Simulation summary

monoclinic (P21/c) ZrO2 with Y on 6.25% of the cation sites and V on 6.25% of the cation sites, stress-free, one quasi-random Zr28Y2V2O64 cell | r2SCAN+rVV10 (remark: not checked against measurements) | relative energy with respect to the ferroelectric Pca2_1 phase -22.4 meV per formula unit
Y/H co-doped ZrO$_{2}$ (antipolar o-phase, Pbca, 3.12% Y on cation sites, 1.56% H on anion sites), stress-free, one quasi-random Zr31YO63H cell | DFT (PBEsol) (remark: not checked against measurements) | relative energy with respect to the ferroelectric Pca2_1 phase -9.1 meV per formula unit
tetragonal Hf$_{0.5}$Zr$_{0.5}$O$_{2}$ (P42/nmc) whose cation sites are 3.12% Al and 3.12% Sc and whose O sites are 1.56% vacant for charge compensation, stress-free, one quasi-random Hf15Zr15AlScO63 cell | DFT (LDA) (remark: the same calculation in r2SCAN+rVV10 missed its lab check) | relative energy with respect to the ferroelectric Pca2_1 phase 8.7 meV per formula unit
antipolar orthorhombic (Pbca) Hf$_{0.25}$Zr$_{0.75}$O$_{2}$ doped with 3.12 cat.% Si, stress-free, one quasi-random Zr24Hf7SiO64 cell | DFT (LDA) (remark: not checked against measurements) | relative energy with respect to the ferroelectric Pca2_1 phase -1.4 meV per formula unit
La/H co-substituted tetragonal HfO$_{2}$ of space group P42/nmc, with La on 6.25% of cation sites and H on 3.12% of anion sites, stress-free, one quasi-random Hf30La2O62H2 cell | r2SCAN+rVV10 (remark: this method missed its lab check; the tetragonal cell is distorted, and is tetragonal only on average) | relative energy with respect to the ferroelectric Pca2_1 phase 63.9 meV per formula unit
antipolar Pbca phase of Hf$_{0.75}$Zr$_{0.25}$O$_{2}$ with Sc substituted on 6.25% of the cation sites and 1.56% of the O sites vacant for charge compensation, stress-free, one quasi-random Hf23Zr7Sc2O63 cell | DFT (PBEsol) (remark: not checked against measurements) | relative energy with respect to the ferroelectric Pca2_1 phase -13.2 meV per formula unit
antipolar orthorhombic (Pbca) ZrO2 with Se on 1.56% of the anion sites, stress-free, Zr32O63Se cell | DFT (r2SCAN) (remark: not checked against measurements) | relative energy with respect to the ferroelectric Pca2_1 phase -12.3 meV per formula unit
Si-Sn co-doped m-HfO$_{2}$ (P21/c), 6.25 cat% Si and 6.25 cat% Sn, stress-free, one quasi-random Hf28Si2Sn2O64 cell | DFT (LDA) (remark: not checked against measurements; the polar phase is strongly distorted) | relative energy with respect to the ferroelectric Pca2_1 phase -40.0 meV per formula unit
t-phase (P42/nmc) Hf$_{0.5}$Zr$_{0.5}$O$_{2}$ with Mg dopants on 3.12% of cation sites and both compensating (1.56%) and uncompensated (1.56%) vacancies on the O sublattice, stress-free, one quasi-random Zr16Hf15MgO62 cell | r2SCAN+rVV10 (remark: this method missed its lab check) | relative energy with respect to the ferroelectric Pca2_1 phase 33.1 meV per formula unit
monoclinic (P21/c) ZrO2 with Al on 6.25% of the cation sites and Cl on 3.12% of the anion sites, stress-free, one quasi-random Zr30Al2O62Cl2 cell | HSE06 on r2SCAN+rVV10 geometries (remark: not checked against measurements) | relative energy with respect to the ferroelectric Pca2_1 phase -56.1 meV per formula unit
Zn-W co-doped m-Hf$_{0.5}$Zr$_{0.5}$O$_{2}$ (P21/c), 3.12 cat% Zn and 3.12 cat% W, stress-free, one quasi-random Hf15Zr15ZnWO64 cell | DFT (LDA) (remark: not checked against measurements) | relative energy with respect to the ferroelectric Pca2_1 phase -40.6 meV per formula unit
Y/V co-doped orthorhombic Pbcn HfO$_{2}$ with 6.25% Y and 6.25% V on the cation sites, stress-free, one quasi-random Hf28Y2V2O64 cell | DFT (r2SCAN) (remark: not checked against measurements) | relative energy with respect to the ferroelectric Pca2_1 phase -1.7 meV per formula unit